Calculated properties

NbMo (010) in No. 65, film 9.2 angstroms in thickness
functional: PBE
mean distance to the nearest neighbour: 2.734 Å
distance between the film's outermost nuclei: 6.910 Å
shortest distance between two atoms: 2.685 Å

α-V2O5 in No. 59, atomically thin sheet, 2L
functional: PBE+D3(BJ)
mean distance to the nearest neighbour: 1.695 Å
height between the outermost atoms: 8.744 Å
mean spacing of the layers: 4.503 Å

ZrTa2C3 (100) in No. 11, film 16.6 angstroms in thickness
functional: PBEsol
mean distance to the nearest neighbour: 2.179 Å
distance between the film's outermost nuclei: 15.36 Å
shortest distance between two atoms: 2.064 Å

YNbO4 (010) in No. 13, film 10.8 angstroms in thickness
functional: PBEsol
mean distance to the nearest neighbour: 1.931 Å
distance between the film's outermost nuclei: 10.06 Å
shortest distance between two atoms: 1.835 Å

Ge3Sb6SeS2Te9, atomically thin sheet
functional: PBEsol
mean distance to the nearest neighbour: 2.884 Å
height between the outermost atoms: 10.51 Å
lattice constant a: 7.120 Å
mean distance from Se to its 6 nearest neighbours: 2.949 Å
mean distance from S to its 6 nearest neighbours: 2.906 Å

CsCl-type CsI in Pm-3m, (110) surface, 12.7 Å film
functional: PBEsol
mean distance to the nearest neighbour: 3.864 Å
distance between the film's outermost nuclei: 9.561 Å
shortest distance between two atoms: 3.844 Å

PbHgTe2 in R3m, sheet, 2 layers
functional: r²SCAN+D3(BJ)
mean distance to the nearest neighbour: 2.890 Å
height between the outermost atoms: 13.87 Å
mean spacing of the layers: 8.524 Å

AlAs, film, in (110) orientation,, about 10 Å thick, with antimony in place of the outermost arsenic
functional: PBE
mean distance to the nearest neighbour: 2.489 Å
height between the outermost atoms: 9.121 Å
distance from a replaced site to the nearest atom of the rest of the film: 2.604 Å

NbSi2C3 (11-20) in No. 156, film 4.7 angstroms in thickness
functional: PBEsol
mean distance to the nearest neighbour: 1.860 Å
distance between the film's outermost nuclei: 3.291 Å
shortest distance between two atoms: 1.802 Å

VSn2S3Se3 in No. 8, atomically thin sheet, 1 monolayer
functional: PBE+D3(BJ)
mean distance to the nearest neighbour: 2.521 Å
height between the outermost atoms: 3.335 Å
lattice constant a: 3.595 Å
lattice constant b: 19.23 Å

Sr2CuO3 (100) in No. 71, film 7.1 angstroms in thickness
functional: PBE
mean distance to the nearest neighbour: 2.077 Å
distance between the film's outermost nuclei: 5.427 Å
shortest distance between two atoms: 1.946 Å

NbAs2 (100) in No. 12, film 12.2 angstroms in thickness
functional: PBEsol
mean distance to the nearest neighbour: 2.608 Å
distance between the film's outermost nuclei: 10.47 Å
shortest distance between two atoms: 2.532 Å

Au4NI in I-4m2, (100) surface, 10.8 Å film
functional: r2SCAN
mean distance to the nearest neighbour: 2.193 Å
distance between the film's outermost nuclei: 10.07 Å
shortest distance between two atoms: 2.017 Å

ordered In0.5Al0.5Sb (010) in No. 8, film 5.7 angstroms in thickness
functional: PBE
mean distance to the nearest neighbour: 2.909 Å
distance between the film's outermost nuclei: 3.542 Å
shortest distance between two atoms: 2.796 Å

WN (10-10) in No. 186, film 5.0 angstroms in thickness
functional: PBEsol
mean distance to the nearest neighbour: 1.906 Å
distance between the film's outermost nuclei: 3.464 Å
shortest distance between two atoms: 1.906 Å

YSc2In2N5 (010) in No. 44, film 7.0 angstroms in thickness
functional: PBE
mean distance to the nearest neighbour: 2.278 Å
distance between the film's outermost nuclei: 4.771 Å
shortest distance between two atoms: 2.180 Å

zinc-blende InBi (110), film 4.8 angstroms in thickness
functional: PBEsol
mean distance to the nearest neighbour: 2.878 Å
distance between the film's outermost nuclei: 3.071 Å
shortest distance between two atoms: 2.878 Å

InAlN2 in P3m1, (11-20) surface, 6.7 Å film
functional: PBE
mean distance to the nearest neighbour: 1.915 Å
distance between the film's outermost nuclei: 5.364 Å
shortest distance between two atoms: 1.817 Å

BaHfSbBi in R3m, (11-20) surface, 4.4 Å film
functional: PBE
mean distance to the nearest neighbour: 3.011 Å
distance between the film's outermost nuclei: 2.741 Å
shortest distance between two atoms: 2.824 Å

C40 WSi2 (0001), film 6.6 angstroms in thickness
functional: PBE
mean distance to the nearest neighbour: 2.536 Å
distance between the film's outermost nuclei: 4.585 Å
shortest distance between two atoms: 2.452 Å

Ge2Al2S5 in No. 164, atomically thin sheet, 2L
functional: rev-vdW-DF2
mean distance to the nearest neighbour: 2.516 Å
height between the outermost atoms: 27.15 Å
mean spacing of the layers: 15.14 Å

Pd5Ni in P-3m1, (10-10) surface, 9.6 Å film
functional: PBE
mean distance to the nearest neighbour: 2.637 Å
distance between the film's outermost nuclei: 8.730 Å
shortest distance between two atoms: 2.514 Å

ordered In0.75Ga0.25Se in No. 8, atomically thin sheet, 1 monolayer
functional: PBE+D3(BJ)
mean distance to the nearest neighbour: 2.587 Å
height between the outermost atoms: 5.371 Å
lattice constant a: 3.948 Å
lattice constant b: 6.852 Å

FeSi-type PtAl (110), film 10.4 angstroms in thickness
functional: PBE
mean distance to the nearest neighbour: 2.553 Å
distance between the film's outermost nuclei: 9.605 Å
shortest distance between two atoms: 2.520 Å

ordered Sc0.75In0.25N (110) in No. 123, film 9.1 angstroms in thickness
functional: PBE
mean distance to the nearest neighbour: 2.207 Å
distance between the film's outermost nuclei: 7.013 Å
shortest distance between two atoms: 2.165 Å

rock-salt SnAs (001) in No. 225, film 14.3 angstroms in thickness
functional: PBEsol
mean distance to the nearest neighbour: 2.779 Å
distance between the film's outermost nuclei: 11.40 Å
shortest distance between two atoms: 2.729 Å

AuAlTe2 (11-20) in No. 160, film 4.5 angstroms in thickness
functional: PBEsol
remark: doubtful
mean distance to the nearest neighbour: 2.603 Å
shortest distance between two atoms: 2.593 Å

W2MoSi6 (001) in No. 21, film 13.1 angstroms in thickness
functional: LDA
mean distance to the nearest neighbour: 2.494 Å
distance between the film's outermost nuclei: 11.05 Å
shortest distance between two atoms: 2.423 Å

Si2CGe in Pmn21, (100) surface, 5.0 Å film
functional: PBE
mean distance to the nearest neighbour: 2.002 Å
distance between the film's outermost nuclei: 4.556 Å
shortest distance between two atoms: 1.813 Å

ordered Hf0.5Zr0.5N (110) in No. 123, film 4.6 angstroms in thickness
functional: PBE
mean distance to the nearest neighbour: 2.218 Å
distance between the film's outermost nuclei: 2.381 Å
shortest distance between two atoms: 2.177 Å

CoAg in P-6m2, (11-20) surface, 8.1 Å film
functional: PBE
mean distance to the nearest neighbour: 2.478 Å
distance between the film's outermost nuclei: 7.252 Å
shortest distance between two atoms: 2.237 Å

B4 MgO (10-10), film 8.6 angstroms in thickness
functional: PBEsol
mean distance to the nearest neighbour: 1.921 Å
distance between the film's outermost nuclei: 6.535 Å
shortest distance between two atoms: 1.887 Å